orthorhombic LaLuO3, +1% uniaxial strain along [100]
functional: PBEsol
lowest ω_opt(Γ) (< 0 if imaginary): 71.47 cm-1
average electronic part of the relative permittivity: 4.778
n_avg (long-wavelength limit, mean over directions): 2.186

Ba4Pd4Te3Se [Imm2]
functional: r2SCAN
lowest ω_opt(Γ) (< 0 if imaginary): 51.02 cm-1

Rb2SrSnTe4 [I-42m]
functional: HSE12s
lowest ω_opt(Γ) (< 0 if imaginary): 47.08 cm-1

L12 Ni3Sn [Pm-3m], +1.6% uniaxial strain along [001]
functional: LDA
lowest ω_opt(Γ) (< 0 if imaginary): 140.7 cm-1

InN, +4.5% shear strain between [1-100] and [0001]
functional: LDA
lowest ω_opt(Γ) (< 0 if imaginary): 85.09 cm-1

VNiSi [C2/m]
functional: SevenNet-0 (machine-learned potential)
remark: doubtful: it relaxed to a cell whose proportions differ from the given one's by over 8%
lowest ω_opt(Γ) (< 0 if imaginary): 97.19 cm-1

AgBiSnS4 [Imma]
functional: PBEsol
lowest ω_opt(Γ) (< 0 if imaginary): 35.34 cm-1

Al3B3As4Sb2 [P3m1]
functional: SevenNet-l3i5+D3(BJ) (machine-learned potential)
lowest ω_opt(Γ) (< 0 if imaginary): 33.68 cm-1